Computed values

[DFT (PBEsol)] orthorhombic Zn6Cu3Ta2Hf in Cmm2: volume = 14.3 Å³/atom
[DFT (PBEsol)] trigonal Zn2Mg4STe5 in P3m1, lattice parameters set to Mg4Sn2STe5 values: density of states within about 0.4 eV of the Fermi level = 0.220 states/eV per atom
[DFT (PBEsol)] monoclinic SnCa2N2 in C2/m (remark: without LO-TO splitting): top optical phonon = 517 cm-1
[optB88-vdW] monoclinic WSnSSe3 in Pm (remark: doubtful: it includes the strain energy of another functional's geometry): energy of formation = -0.36 eV/atom
[r2SCAN meta-GGA] trigonal Ta2Ba3NaO9 in P-3m1: lattice constant a = 5.881 Å, lattice constant c = 7.313 Å, density = 7.133 g/cm³, mean distance to the nearest neighbour = 2.174 Å, shortest distance from Na to its first shell of neighbours = 2.271 Å, longest distance from Na to its first shell of neighbours = 2.271 Å
[HLE17] tetragonal BiIn2Ca in P4/mmm: density of states within about 0.2 eV of the Fermi level = 0.422 states/eV per atom
[MACE-MPA-0 (machine-learned potential)] monoclinic Ga6N2P3Sb in Pm: shear modulus (Hill average) = 31.56 GPa, Young's modulus (Hill average) = 82.00 GPa, Poisson's ratio (Hill average) = 0.299, longitudinal speed of sound in a polycrystal = 4.738 km/s, transverse speed of sound in a polycrystal = 2.536 km/s, elastic Debye temperature = 318.0 K
[LDA (VWN)] hexagonal GaPdHf in P-62m (remark: doubtful): density of states within about 0.2 eV of the Fermi level = 0.365 states/eV per atom
[r2SCAN meta-GGA] trigonal Mn2BiF9 in P-3m1: energy of formation = -2.72 eV/atom
[DFT-LDA] trigonal Ag2ZnC2O6 in P-3: mean electron mass = 0.64 m_e
[r2SCAN meta-GGA] Al5P2AsSb2 in R3m: volume = 24.4 Å³/atom
[LC-ωPBE] trigonal NiRbO6I in P312: computed band gap = 8.50 eV